| Compound | Space group | Case | Theory | Remark | Result |
|---|---|---|---|---|---|
| rhombohedral ammonium beryllium borate fluoride | R3, #146 | CB electrons | HSE06 with spin–orbit coupling | - | absolute Seebeck coefficient S(T = 600 K) at doping level N = 1e+18 cm⁻³ -513 μV/K; absolute Seebeck coefficient S(T = 600 K) at doping level N = 1e+19 cm⁻³ -316 μV/K; absolute Seebeck coefficient S(T = 600 K) at doping level N = 1e+20 cm⁻³ -138 μV/K |
| triclinic Ba3SrCa2W2O12 | P1, #1 | CB electrons | r2SCAN with spin–orbit coupling | - | absolute Seebeck coefficient S(T = 600 K) at doping level N = 1e+18 cm⁻³ -696 μV/K; absolute Seebeck coefficient S(T = 600 K) at doping level N = 1e+19 cm⁻³ -498 μV/K; absolute Seebeck coefficient S(T = 600 K) at doping level N = 1e+20 cm⁻³ -302 μV/K; absolute Seebeck coefficient S(T = 600 K) at doping level N = 1e+21 cm⁻³ -119 μV/K |
| triclinic Cu2C3S3 | P-1, #2 | CB electrons | r2SCAN with spin–orbit coupling | The undoped crystal's own electrons and holes change the coefficient by 10 μV/K or more up to 10²¹ per cm³ at 300 K, up to 10²¹ at 600 K and up to 10²¹ at 900 K, and the second set's often at heavier doping and lower temperature too. Those values hang on the overlap, and on giving electrons and holes the same relaxation time. r2SCAN can close a real gap. HSE06 gives these bands no gap | absolute Seebeck coefficient S(T = 600 K) at doping level N = 1e+18 cm⁻³ -34 μV/K; absolute Seebeck coefficient S(T = 600 K) at doping level N = 1e+19 cm⁻³ -34 μV/K; absolute Seebeck coefficient S(T = 600 K) at doping level N = 1e+20 cm⁻³ -34 μV/K; absolute Seebeck coefficient S(T = 600 K) at doping level N = 1e+21 cm⁻³ -30 μV/K |
| triclinic C12H2AgBr2N4 | P-1, #2 | hole-type charge carriers | r2SCAN with spin–orbit coupling | The undoped crystal's own electrons and holes change the coefficient by 10 μV/K or more up to 10¹⁸ per cm³ at 300 K, up to 10²⁰ at 600 K and up to 10²⁰ at 900 K, and the second set's often at heavier doping and lower temperature too. Those values hang on the gap, and on giving electrons and holes the same relaxation time. r2SCAN usually makes a gap too narrow. HSE06 gives these bands a gap of 0.55 eV | absolute Seebeck coefficient S(T = 600 K) at doping level N = 1e+18 cm⁻³ 66 μV/K; absolute Seebeck coefficient S(T = 600 K) at doping level N = 1e+19 cm⁻³ 129 μV/K; absolute Seebeck coefficient S(T = 600 K) at doping level N = 1e+20 cm⁻³ 267 μV/K; absolute Seebeck coefficient S(T = 600 K) at doping level N = 1e+21 cm⁻³ 88 μV/K |
| cubic BaSrAuSb | F-43m, #216 | CB electrons | r2SCAN with spin–orbit coupling | The undoped crystal's own electrons and holes change the coefficient by 10 μV/K or more up to 10¹⁹ per cm³ at 900 K, and the second set's often at heavier doping and lower temperature too. Those values hang on the gap, and on giving electrons and holes the same relaxation time. r2SCAN usually makes a gap too narrow. HSE06 gives these bands a gap of 0.85 eV | absolute Seebeck coefficient S(T = 600 K) at doping level N = 1e+18 cm⁻³ -606 μV/K; absolute Seebeck coefficient S(T = 600 K) at doping level N = 1e+19 cm⁻³ -412 μV/K; absolute Seebeck coefficient S(T = 600 K) at doping level N = 1e+20 cm⁻³ -227 μV/K; absolute Seebeck coefficient S(T = 600 K) at doping level N = 1e+21 cm⁻³ -96 μV/K |
| rhombohedral Ba3Ta2O8 | R-3m, #166 | CB electrons | HSE06 with spin–orbit coupling | - | absolute Seebeck coefficient S(T = 600 K) at doping level N = 1e+18 cm⁻³ -477 μV/K; absolute Seebeck coefficient S(T = 600 K) at doping level N = 1e+19 cm⁻³ -282 μV/K; absolute Seebeck coefficient S(T = 600 K) at doping level N = 1e+20 cm⁻³ -113 μV/K |
| orthorhombic calcium titanium trioxide | - | hole-type charge carriers | r2SCAN with spin–orbit coupling | - | absolute Seebeck coefficient S(T = 600 K) at doping level N = 1e+18 cm⁻³ 868 μV/K; absolute Seebeck coefficient S(T = 600 K) at doping level N = 1e+19 cm⁻³ 670 μV/K; absolute Seebeck coefficient S(T = 600 K) at doping level N = 1e+20 cm⁻³ 472 μV/K; absolute Seebeck coefficient S(T = 600 K) at doping level N = 1e+21 cm⁻³ 276 μV/K |
| cubic YRhTe | F-43m, #216 | CB electrons | HSE06 with spin–orbit coupling | - | absolute Seebeck coefficient S(T = 600 K) at doping level N = 1e+18 cm⁻³ -523 μV/K; absolute Seebeck coefficient S(T = 600 K) at doping level N = 1e+19 cm⁻³ -341 μV/K; absolute Seebeck coefficient S(T = 600 K) at doping level N = 1e+20 cm⁻³ -212 μV/K; absolute Seebeck coefficient S(T = 600 K) at doping level N = 1e+21 cm⁻³ -81 μV/K |
| Ca2NH | Fd-3m | electrons | r2SCAN with spin–orbit coupling | - | absolute Seebeck coefficient S(T = 600 K) at doping level N = 1e+18 cm⁻³ -654 μV/K; absolute Seebeck coefficient S(T = 600 K) at doping level N = 1e+19 cm⁻³ -456 μV/K; absolute Seebeck coefficient S(T = 600 K) at doping level N = 1e+20 cm⁻³ -263 μV/K; absolute Seebeck coefficient S(T = 600 K) at doping level N = 1e+21 cm⁻³ -107 μV/K |
| SrTiSi2O7 | Cmcm | holes | HSE06 with spin–orbit coupling | - | absolute Seebeck coefficient S(T = 600 K) at doping level N = 1e+18 cm⁻³ 715 μV/K; absolute Seebeck coefficient S(T = 600 K) at doping level N = 1e+19 cm⁻³ 516 μV/K; absolute Seebeck coefficient S(T = 600 K) at doping level N = 1e+20 cm⁻³ 318 μV/K; absolute Seebeck coefficient S(T = 600 K) at doping level N = 1e+21 cm⁻³ 122 μV/K |
| monoclinic GaH2P3O10·2H2O | P2/c, #13 | hole-type charge carriers | HSE06 with spin–orbit coupling | The holes are so heavy that they may hop rather than move in bands, which the calculation assumes | absolute Seebeck coefficient S(T = 600 K) at doping level N = 1e+18 cm⁻³ 749 μV/K; absolute Seebeck coefficient S(T = 600 K) at doping level N = 1e+19 cm⁻³ 550 μV/K; absolute Seebeck coefficient S(T = 600 K) at doping level N = 1e+20 cm⁻³ 352 μV/K; absolute Seebeck coefficient S(T = 600 K) at doping level N = 1e+21 cm⁻³ 152 μV/K |
| rhombohedral La3YZr4O14 | R-3m, #166 | hole-type charge carriers | HSE06 with spin–orbit coupling | - | absolute Seebeck coefficient S(T = 600 K) at doping level N = 1e+18 cm⁻³ 790 μV/K; absolute Seebeck coefficient S(T = 600 K) at doping level N = 1e+19 cm⁻³ 592 μV/K; absolute Seebeck coefficient S(T = 600 K) at doping level N = 1e+20 cm⁻³ 394 μV/K; absolute Seebeck coefficient S(T = 600 K) at doping level N = 1e+21 cm⁻³ 196 μV/K |
| rhombohedral diniobium trioxide | R-3, #148 | CB electrons | HSE06 with spin–orbit coupling | The electrons are so heavy that they may hop rather than move in bands, which the calculation assumes | absolute Seebeck coefficient S(T = 600 K) at doping level N = 1e+18 cm⁻³ 306 μV/K; absolute Seebeck coefficient S(T = 600 K) at doping level N = 1e+19 cm⁻³ -8 μV/K; absolute Seebeck coefficient S(T = 600 K) at doping level N = 1e+20 cm⁻³ -408 μV/K; absolute Seebeck coefficient S(T = 600 K) at doping level N = 1e+21 cm⁻³ -227 μV/K |
| orthorhombic calcium scandium oxide | Pnma, #62 | CB electrons | r2SCAN with spin–orbit coupling | - | absolute Seebeck coefficient S(T = 600 K) at doping level N = 1e+18 cm⁻³ -603 μV/K; absolute Seebeck coefficient S(T = 600 K) at doping level N = 1e+19 cm⁻³ -406 μV/K; absolute Seebeck coefficient S(T = 600 K) at doping level N = 1e+20 cm⁻³ -215 μV/K; absolute Seebeck coefficient S(T = 600 K) at doping level N = 1e+21 cm⁻³ -67 μV/K |
| rhombohedral GaAlF6 | R-3, #148 | CB electrons | r2SCAN with spin–orbit coupling | - | absolute Seebeck coefficient S(T = 600 K) at doping level N = 1e+18 cm⁻³ -513 μV/K; absolute Seebeck coefficient S(T = 600 K) at doping level N = 1e+19 cm⁻³ -317 μV/K; absolute Seebeck coefficient S(T = 600 K) at doping level N = 1e+20 cm⁻³ -139 μV/K |
| rhombohedral CdZn4Se5 | R3m, #160 | hole-type charge carriers | HSE06 with spin–orbit coupling | - | absolute Seebeck coefficient S(T = 600 K) at doping level N = 1e+18 cm⁻³ 521 μV/K; absolute Seebeck coefficient S(T = 600 K) at doping level N = 1e+19 cm⁻³ 325 μV/K; absolute Seebeck coefficient S(T = 600 K) at doping level N = 1e+20 cm⁻³ 150 μV/K; absolute Seebeck coefficient S(T = 600 K) at doping level N = 1e+21 cm⁻³ 62 μV/K |
| KSb2(PO4)(SO4)2 | P-1 | holes | r2SCAN with spin–orbit coupling | The holes are so heavy that they may hop rather than move in bands, which the calculation assumes | absolute Seebeck coefficient S(T = 600 K) at doping level N = 1e+18 cm⁻³ 758 μV/K; absolute Seebeck coefficient S(T = 600 K) at doping level N = 1e+19 cm⁻³ 560 μV/K; absolute Seebeck coefficient S(T = 600 K) at doping level N = 1e+20 cm⁻³ 361 μV/K; absolute Seebeck coefficient S(T = 600 K) at doping level N = 1e+21 cm⁻³ 160 μV/K |
| trigonal YHfSbO6 | P-31c, #163 | CB electrons | HSE06 with spin–orbit coupling | - | absolute Seebeck coefficient S(T = 600 K) at doping level N = 1e+18 cm⁻³ -537 μV/K; absolute Seebeck coefficient S(T = 600 K) at doping level N = 1e+19 cm⁻³ -342 μV/K; absolute Seebeck coefficient S(T = 600 K) at doping level N = 1e+20 cm⁻³ -177 μV/K; absolute Seebeck coefficient S(T = 600 K) at doping level N = 1e+21 cm⁻³ -115 μV/K |
| monoclinic Ge4SeS3 | Pm, #6 | CB electrons | HSE06 with spin–orbit coupling | - | absolute Seebeck coefficient S(T = 600 K) at doping level N = 1e+18 cm⁻³ -539 μV/K; absolute Seebeck coefficient S(T = 600 K) at doping level N = 1e+19 cm⁻³ -341 μV/K; absolute Seebeck coefficient S(T = 600 K) at doping level N = 1e+20 cm⁻³ -153 μV/K; absolute Seebeck coefficient S(T = 600 K) at doping level N = 1e+21 cm⁻³ -67 μV/K |
| monoclinic Ge2OF4 | Cc, #9 | CB electrons | HSE06 with spin–orbit coupling | - | absolute Seebeck coefficient S(T = 600 K) at doping level N = 1e+18 cm⁻³ -667 μV/K; absolute Seebeck coefficient S(T = 600 K) at doping level N = 1e+19 cm⁻³ -469 μV/K; absolute Seebeck coefficient S(T = 600 K) at doping level N = 1e+20 cm⁻³ -272 μV/K; absolute Seebeck coefficient S(T = 600 K) at doping level N = 1e+21 cm⁻³ -93 μV/K |
| monoclinic LaTa3O9 | P21/m, #11 | CB electrons | r2SCAN with spin–orbit coupling | - | absolute Seebeck coefficient S(T = 600 K) at doping level N = 1e+18 cm⁻³ -644 μV/K; absolute Seebeck coefficient S(T = 600 K) at doping level N = 1e+19 cm⁻³ -447 μV/K; absolute Seebeck coefficient S(T = 600 K) at doping level N = 1e+20 cm⁻³ -258 μV/K; absolute Seebeck coefficient S(T = 600 K) at doping level N = 1e+21 cm⁻³ -99 μV/K |
| monoclinic Mg2TeO5 | C2/c, #15 | CB electrons | HSE06 with spin–orbit coupling | - | absolute Seebeck coefficient S(T = 600 K) at doping level N = 1e+18 cm⁻³ -482 μV/K; absolute Seebeck coefficient S(T = 600 K) at doping level N = 1e+19 cm⁻³ -287 μV/K; absolute Seebeck coefficient S(T = 600 K) at doping level N = 1e+20 cm⁻³ -117 μV/K |
| orthorhombic Te2SeO7 | Pmn21, #31 | hole-type charge carriers | HSE06 with spin–orbit coupling | - | absolute Seebeck coefficient S(T = 600 K) at doping level N = 1e+18 cm⁻³ 661 μV/K; absolute Seebeck coefficient S(T = 600 K) at doping level N = 1e+19 cm⁻³ 463 μV/K; absolute Seebeck coefficient S(T = 600 K) at doping level N = 1e+20 cm⁻³ 268 μV/K; absolute Seebeck coefficient S(T = 600 K) at doping level N = 1e+21 cm⁻³ 93 μV/K |
| orthorhombic Cu2SiO3 | Cmc21, #36 | CB electrons | HSE06 with spin–orbit coupling | - | absolute Seebeck coefficient S(T = 600 K) at doping level N = 1e+18 cm⁻³ -546 μV/K; absolute Seebeck coefficient S(T = 600 K) at doping level N = 1e+19 cm⁻³ -349 μV/K; absolute Seebeck coefficient S(T = 600 K) at doping level N = 1e+20 cm⁻³ -164 μV/K; absolute Seebeck coefficient S(T = 600 K) at doping level N = 1e+21 cm⁻³ -48 μV/K |